First-principles data

orthorhombic Ti₂NbVN₄ [Pmmm, #47], -3% isotropic strain within the (001) plane; PET-OMAD-S (machine-learned potential); E(ε) − E(0) 27.48 meV atom⁻¹; mean in-plane normal stress in the tension-positive convention -16.00 GPa
hexagonal tungsten phosphide (WP) [P6₃mc, #186]; PET-MAD-S 1.6 (machine-learned potential); modulus of rigidity (Hill average) 16.10 GPa; aggregate Young's modulus Y (VRH) 46.25 GPa; second-order elastic constant C11 128.2 GPa; second-order elastic constant C12 75.33 GPa; second-order elastic constant C13 125.3 GPa; second-order elastic constant C33 385.1 GPa
rutile stannic oxide [P4₂/mnm, #136], under 8 GPa; HSE06@PBE; calculated bandgap 2.99 eV; vs observed: SnO2 (P42/mnm) at ambient pressure: band gap = 3.6 eV (bulk)
orthorhombic HfGeSi₂O₈ [Imm2, #44], under 5 GPa; HSE06@PBE; calculated minimum vertical band gap 4.763 eV
orthorhombic TmMn₆Al₆ [Immm, #71]; DFT-PBE; cell parameter a 5.106 Å; lattice parameter b 8.485 Å; unit-cell parameter c 8.646 Å
orthorhombic Hf₂TaMoSi₄ [Pmm2, #25]; DFT-r2SCAN (remark: doubtful: it relaxed to a cell whose proportions differ from the given one's by over 8%); density of electronic states g(E) within roughly 0.2 eV on either side of the Fermi level 0.437 states/eV per atom
TeO3 [R-3c]; GW (G0W0 from PBEsol); calculated minimum vertical band gap 2.459 eV
rhombohedral Co₃SeSn₂Te [R3m, #160]; DFT-PBEsol; calculated density 8.699 g/cm^3; mean nearest-neighbour distance 2.418 Å; cell parameter a 5.392 Å; unit-cell parameter c 14.12 Å; average Te-site bond length (3 nearest neighbors) 2.412 Å
WMoAl10 [P312], at 16 GPa; PET-OMat-S (machine-learned potential); atomic volume 13.9 Å^3/atom
orthorhombic ordered Ta₀.₅Nb₀.₅N [Pmmn, #59], under 2.5 GPa; r²SCAN+rVV10; atomic volume 10.6 Å^3/atom
rhombohedral LiMn₈O₁₃ [R3̄, #148]; PBE+U; maximum local spin moment 4.030 μB
1:2 ordered perovskite barium magnesium niobate, under 5 GPa; DFT-PBEsol; conduction-band effective mass 0.70 m₀
InGaAlP3 [P3m1], +2.4% shear strain between [1-100] and [0001]; HSE06@PBE; calculated bandgap 1.73 eV
rhombohedral cadmium(II) chloride (CdCl₂) [R3̄m, #166]; vdW-DF-C09 (remark: without LO-TO splitting); highest phonon wavenumber at q = 0 (without LO–TO splitting) 234 cm^-1
trigonal titania (TiO₂) [P3₂21, #154]; GW (G0W0 from PBE); calculated minimum vertical band gap 5.713 eV; vs observed: TiO2 (anatase, I41/amd): smallest direct gap = 3.5 eV
cubic bismuth ruthenate (Bi₂Ru₂O₇) [Fd3̄m, #227], -1.5% isotropic strain within the (110) plane; DFT (LDA); atomic volume 11.6 Å^3/atom